Calculations on the Mg-Ag-Ga compound MgAg6Ga in P4/mmm with DFT (r2SCAN) yield a density of electronic states at ε_F of 0.26 per eV per atom.
Calculations on Ca2PtGe3 (calcium platinum germanide) in Fmmm with DFT (r2SCAN) yield a plasma frequency ω_p of 3.22 eV, a v_F,rms of 5.11 ×10⁵ m/s, a ρ_0 × λ of 25.9 ×10⁻¹⁶ Ω m², a minimum plasma frequency of 2.42 eV, a largest principal value of ω_p of 3.72 eV and a resistivity scaling figure of merit ρλ for the best axis of 19.5 ×10⁻¹⁶ Ω m².
Calculations on Ag3PO4 in P-43n with DFT (r2SCAN) yield a ⟨q_Bader⟩(Ag) of 0.68 e, a ⟨q_Bader⟩(P) of 3.84 e and a ⟨q_Bader⟩(O) of -1.47 e.
Calculations on the Ca-Pt-Zn-In compound Ca2Pt4Zn3In in P-4m2 with DFT (r2SCAN) yield a R(450 nm) of 55 %, a R(550 nm) of 65 %, a R(633 nm) of 68 % and a R(650 nm) of 68 %.